DFT results

With PBEsol on HSE06 geometries, we obtain for the model's 4 Si atoms bonded to two Si, one N and one O in the Si in a stack of Si4O5N2-on-silicon system with (001) substrate orientation (remark: atoms' shifts narrowly missed their lab check; one small model of the interface; the frozen core made Si's shifts 12% too large in test molecules) a mean initial-state Si 2p binding energy shift relative to the average in the Si interior of 0.92 eV, a minimum initial-state Si 2p core-level shift relative to the mean line inside the Si of 0.77 eV and a max. initial-state Si 2p BE shift (vs. mean BE in the Si interior) of 1.12 eV. Calculations on the model's 5 Si atoms bonded to two Si, one Ge and one O in the Si0.25Ge0.75 in a stack of SiO2/Si0.25Ge0.75(001) with the substrate at its relaxed lattice constant with PBEsol on HSE06 geometries (remark: atoms' shifts narrowly missed their lab check; one small model of the interface; the alloy is an ordered stand-in; the frozen core made Si's shifts 12% too large in test molecules) yield a mean initial-state ΔBE(Si 2p) relative to the Si0.25Ge0.75 interior average of 0.38 eV, a minimum Si 2p binding-energy shift in the initial-state approximation, referenced to the mean line inside the Si0.25Ge0.75 of 0.32 eV and a maximum initial-state Si 2p binding energy shift relative to the average line inside the Si0.25Ge0.75 of 0.52 eV. With PBEsol on HSE06 geometries, we obtain for the model's 64 Si atoms bonded to four C in the 4H-SiC in a stack of nitrided SiO2 on the 4H-SiC{0001} faces (remark: atoms' shifts narrowly missed their lab check; one small model of the interface; the frozen core made Si's shifts 12% too large in test molecules) a mean initial-state Si 2p binding-energy shift (relative to the mean line inside the 4H-SiC) of 0.00 eV, a lowest initial-state Si 2p binding-energy shift (relative to the mean line inside the 4H-SiC) of -0.86 eV and a highest initial-state Si 2p binding-energy shift (relative to the mean line inside the 4H-SiC) of 0.22 eV. Calculations on the model's 7 Si atoms bonded to three O and one N in the amorphous SiO2 in a stack of SiO2 on the polar faces of GaN with PBEsol on HSE06 geometries (remark: atoms' shifts narrowly missed their lab check; one small model of the interface; the frozen core made Si's shifts 12% too large in test molecules) yield an average Si 2p binding-energy shift in the initial-state approximation, referenced to the mean of the silicon atoms inside the amorphous SiO2 of -0.19 eV, a lowest initial-state shift ΔEB of the Si 2p level relative to its mean in the interior of the amorphous SiO2 of -0.70 eV and a maximum initial-state Si 2p core-level shift relative to the mean line inside the amorphous SiO2 of 0.63 eV. Calculations on the model's 6 Si atoms bonded to three Si and one O in the Si in a stack of nitrided SiO2/Si(001) with PBEsol on HSE06 geometries (remark: atoms' shifts narrowly missed their lab check; one small model of the interface; the frozen core made Si's shifts 12% too large in test molecules) yield a mean initial-state Si 2p binding energy shift relative to the average in the Si interior of 0.50 eV, a minimum initial-state Si 2p core-level shift relative to the mean line inside the Si of 0.29 eV and a max. initial-state Si 2p BE shift (vs. mean BE in the Si interior) of 0.73 eV. With PBEsol on HSE06 geometries, we obtain for the model's 2 Si atoms bonded to three Si and one H in the Si in a stack of La-doped HfO2/SiO2/Si(001) (remark: atoms' shifts narrowly missed their lab check; one small model of the interface; the frozen core made Si's shifts 12% too large in test molecules) a mean initial-state Si 2p binding energy shift relative to the average in the Si interior of -0.28 eV, a minimum initial-state Si 2p core-level shift relative to the mean line inside the Si of -0.32 eV and a max. initial-state Si 2p BE shift (vs. mean BE in the Si interior) of -0.24 eV. Calculations on the model's 3 Si atoms bonded to three O and one Ge in the Si0.75Ge0.25 in a stack of SiO2/Si0.75Ge0.25(001) with the substrate at its relaxed lattice constant with PBEsol on HSE06 geometries (remark: atoms' shifts narrowly missed their lab check; one small model of the interface; the alloy is an ordered stand-in; the frozen core made Si's shifts 12% too large in test molecules) yield a mean initial-state ΔBE(Si 2p) relative to the Si0.75Ge0.25 interior average of 1.20 eV, a minimum Si 2p binding-energy shift in the initial-state approximation, referenced to the mean line inside the Si0.75Ge0.25 of 0.94 eV and a maximum initial-state Si 2p binding energy shift relative to the average line inside the Si0.75Ge0.25 of 1.36 eV. Calculations on the model's 35 Si atoms bonded to four O in the amorphous SiO2 in a stack of a-HfO2 on a-SiO2 (model 2) with PBEsol on HSE06 geometries (remark: atoms' shifts narrowly missed their lab check; one small model of the interface; the frozen core made Si's shifts 12% too large in test molecules) yield an average Si 2p binding-energy shift in the initial-state approximation, referenced to the mean of the silicon atoms inside the amorphous SiO2 of -0.03 eV, a lowest initial-state shift ΔEB of the Si 2p level relative to its mean in the interior of the amorphous SiO2 of -0.76 eV and a maximum initial-state Si 2p core-level shift relative to the mean line inside the amorphous SiO2 of 0.47 eV.